Q: What does DFT-PBEsol give for a (100) slab of ZrCo₂Si₂ (I4/mmm) (7.4 Å film)?
A: The mean distance to the nearest neighbour is 2.327 Å, the distance between the film's outermost nuclei is 5.864 Å and the shortest distance between two atoms is 2.194 Å.

Q: What does DFT-PBE give for a sheet of Sb4S3Te3?
A: The lattice constant a is 4.088 Å, the lattice constant b is 7.305 Å and the height between the outermost atoms is 7.236 Å.

Task: estimate the HSE03 result for a (100) slab of tetragonal germanium(IV) oxide (6.6 Å film).
Answer: electron affinity 5.76 eV

Q: What does MACE-MPA-0 (machine-learned potential) give for VZr₃ (Fm3̄m)?
A: The formation energy is 0.17 eV/atom.

Task: estimate the DFT-PBE result for a (010) slab of bismuth selenide iodide (Pnma) (8.4 Å film).
Answer: surface energy 0.18 J/m2

Task: estimate the DFT-PBE result for a (112̄0) slab of Al₂NP (P3m1) (5.2 Å film).
Answer: ionization energy 5.39 eV

Q: What does DFT-PBE give for Mo substituting for Re in TaRe (Cmmm) (1 in 16)?
A: The lattice constant a is 3.199 Å, the lattice constant b is 4.590 Å, the lattice constant c is 4.474 Å, the mean distance from the doped site to its 8 nearest neighbours is 2.777 Å and the change in volume per atom is 0.159 %.

Task: estimate the DFT-PBE result for a magnesium substitutional on lead (Mg_Pb) in PbTi₃ (P6₃/mmc) (under +1.2% of biaxial strain in the (0001) plane, 16.7% Mg).
Answer: density of states within about 0.4 eV of the Fermi level 1.265 states/eV per atom

Q: What does DFT-PBEsol give for a (101̄0) slab of hexagonal Laves phase Mg₂Ca (10.8 Å film) (remark: doubtful)?
A: The density of states within about 0.2 eV of the Fermi level is 0.846 states/eV per atom.

Task: estimate the DFT-PBE result for a (100) slab of sodium zinc antimonide (P4/nmm) (8.9 Å film).
Answer: ionization energy 3.48 eV

Q: What does MS2 give for a (112̄0) slab of AlIn₂As₂Sb (P3m1) (8.7 Å film)?
A: The ionization energy is 5.11 eV.

Q: What does rSCAN give for a neutral Sn-on-Ge antisite in Sn3Ge3N8 (R-3m) (28-atom cell, from the pure elements) (remark: doubtful: it includes the strain energy of another functional's geometry)?
A: The formation energy is 0.37 eV.

Q: What does DFT-PBE give for a neutral Sr vacancy in Sr2HfSnO6 (I4/m) (30-atom cell)?
A: The calculated widest gap near the Fermi level is 4.314 eV and the calculated gap between filled and empty levels is 0.000 eV.

Task: estimate the DFT-PBEsol result for phosphorus at a substitutional site (P_Sn) (site 1 of 2) in elemental tin (P6₃/mmc) (3.12% P).
Answer: lattice constant a 4.601 Å, lattice constant c 14.96 Å and mean distance from the doped site to its 4 nearest neighbours 2.670 Å

Q: What does DFT-PBE give for a palladium substitutional on copper (Pd_Cu) (12-fold site) in cuprostibite (dicopper antimonide) (1 in 16)?
A: The density of states within about 0.4 eV of the Fermi level is 0.320 states/eV per atom.

Q: What does DFT-PBEsol give for YNi2B2C (I4/mmm)?
A: The lattice constant a is 3.507 Å, the lattice constant c is 10.30 Å, the density is 6.290 g/cm³, the mean distance to the nearest neighbour is 1.847 Å and the shortest distance between two atoms is 1.493 Å.
Experimentally, YNi2B2C (I4/mmm) has a = 3.52 Å (approximate).

Task: estimate the DFT-PBE result for an indium substitutional on gallium (In_Ga) (site 5 of 5) in AlGa₅Sb₆ (P1) (1 in 10).
Answer: lattice constant a 4.423 Å, lattice constant b 7.675 Å, lattice constant c 11.69 Å, mean distance from the doped site to its 4 nearest neighbours 2.819 Å and change in volume per atom 1.679 %

Q: What does DFT (LDA) give for a nanosheet of iron monoselenide (P4/nmm) (1 layer) (remark: doubtful)?
A: The density of states within about 0.2 eV of the Fermi level is 0.727 states/eV per atom.

Task: estimate the RPBE result for the (110) surface of L10 AuCu (P4/mmm) (6.0 Å film).
Answer: work function 4.37 eV

Q: What does r²SCAN+rVV10 give for ZnSn₃O₄ (Cmmm)?
A: The density of states within about 0.4 eV of the Fermi level is 0.213 states/eV per atom.

Task: estimate the WC result for a nanosheet of CdCl2-type cobaltous chloride (R3̄m) (2 layers).
Answer: net magnetic moment 1.00 μB/atom

Q: What does DFT-PBE give for Ni₂PtFe₃ (Cmmm)?
A: The calculated band gap is 0.00 eV.

Task: estimate the DFT-PBE result for the (100) surface of CuBiOTe (P4/nmm) (6.1 Å film) (remark: doubtful).
Answer: work function 3.64 eV

Q: What does PBE+D3(BJ) give for a neutral Te-on-Bi antisite in a sheet of BiSbTe3 (20-atom cell) (remark: doubtful)?
A: The work function is 4.59 eV.

Task: estimate the DFT (LDA) result for a (112̄0) slab of Y₂Ca₂CAs₂ (P6̄m2) (4.2 Å film).
Answer: electron affinity 3.01 eV

Q: What does optB88-vdW give for alpha-SnSe (Pnma)?
A: The hole mass (harmonic mean over directions) is 0.331 m_e.
Experimentally, it has a hole mass of 0.15 m_e (orthorhombic, distorted NaCl).

Task: estimate the DFT-PBEsol result for a neutral mercury vacancy (V_Hg) in ordered Zn₀.₅Hg₀.₅S₀.₅Te₀.₅ (P3m1) (36-atom cell, from the pure elements) (remark: doubtful: it includes the strain energy of another functional's geometry).
Answer: formation energy 2.14 eV

Task: estimate the DFT-PBEsol result for a tin substitutional on aluminum (Sn_Al) (site 2 of 4) in ordered Ga₀.₅Al₀.₅As₀.₅Sb₀.₅ (Pm) (25% Sn).
Answer: lattice constant a 7.266 Å, lattice constant b 4.242 Å, lattice constant c 14.08 Å, mean distance from the doped site to its 4 nearest neighbours 2.771 Å and change in volume per atom 3.708 %

Task: estimate the PET-OMAD-S (machine-learned potential) result for a (101̄0) slab of alpha-zirconium (P6₃/mmc) (8.3 Å film).
Answer: surface energy 1.71 J/m2
When Zr (α (hcp), P63/mmc) is measured, the mean surface energy is 1.9 J/m².

Task: estimate the MACE-MPA-0 (machine-learned potential) result for a neutral Cs vacancy (site 2 of 2) in Cs6AuCuO2 (P-6m2) (30-atom cell, from the pure elements).
Answer: formation energy 0.92 eV

Task: estimate the HSEsol result for a sheet of MoSeTe (Pmn21) (1 layer).
Answer: calculated smallest direct gap 0.517 eV

Task: estimate the PBE+D3(BJ) result for a nanosheet of HfSSe (P3̄m1) (4 layers).
Answer: mean distance to the nearest neighbour 2.584 Å, height between the outermost atoms 20.79 Å and mean spacing of the layers 5.889 Å